DFT results

Crystal, Method, Result
CH3CHCH2_ad on N-term. ε-TaN(10-11), rev-vdW-DF2, shortest bond from adsorbate C to surface Ta 2.24 Å; shortest bond from adsorbate H to surface Ta 2.24 Å; longest C-H bond length within the adsorbate 1.13 Å; longest C-C bond length within the adsorbate 1.52 Å
CO on Al-terminated Al3Ta(110), rev-vdW-DF2, shortest bond from adsorbate C to surface Ta 2.08 Å; C-O bond length within the adsorbate 1.18 Å